First-principles data

An O atom (bonded to 2 Ga and 1 Zn at 1.86 to 1.97 Å) in low-density amorphous InGaZnO4 (5.24 g/cm³) (pristine, quenched model 1) was studied in HSE06 on r2SCAN geometries (remark: such values missed their lab check; a learned potential made the glass), where its oxygen-17 quadrupolar coupling C_Q equals 5.39 MHz.